- one Fe atom on free-standing monolayer 1T-PtSe2 with one Se vacancy in the upper face, where it lands from above: r2SCAN+rVV10 Bader charge of Fe 0.72 e, μ_Fe (Hirshfeld) 2.88 Bohr magnetons, net magnetic moment (spin) 2 Bohr magnetons, shortest Fe-Pt distance 2.42 Å
- cubic nickel monoaluminide (space group Pm-3m), Fe diffusion by exchange with a vacancy, substituting for Al, as a complex with a vacant Al site: r2SCAN meta-GGA Q_Bader(Fe), lowest-energy state 0.40 e, magnetic moment of Fe in the lowest-energy state 3.03 Bohr magnetons, ground-state relaxation volume -7.0 Å^3, minimum Fe-Ni distance in the ground state 2.41 Å, minimum Fe-Al distance in the ground state 2.85 Å
- Fe adatom on a free-standing 1T-HfS2 monolayer containing a single top-layer S vacancy, landing site when arriving from above: r2SCAN+rVV10 Bader charge of Fe 0.04 e, μ_Fe (Hirshfeld) 2.91 Bohr magnetons, net magnetic moment (spin) 2 Bohr magnetons, shortest Fe-S distance 2.33 Å, shortest Fe-Hf distance 2.68 Å
- Fe adatom on a free-standing 1H-MoS2 monolayer with a nearest-neighbour S divacancy in the top layer, relaxed adsorption configuration, approached from below: r2SCAN+rVV10 Bader charge of Fe 0.81 e, μ_Fe (Hirshfeld) 2.84 Bohr magnetons, net magnetic moment (spin) 2 Bohr magnetons, shortest Fe-S distance 2.20 Å, shortest Fe-Mo distance 2.59 Å
- one Fe atom on free-standing monolayer 1H-TaS2 with one Ta vacancy, where it lands: rev-vdW-DF2 Bader charge of Fe 0.67 e, μ_Fe (Hirshfeld) 0.00 Bohr magnetons, net magnetic moment (spin) 0 Bohr magnetons, shortest Fe-S distance 2.34 Å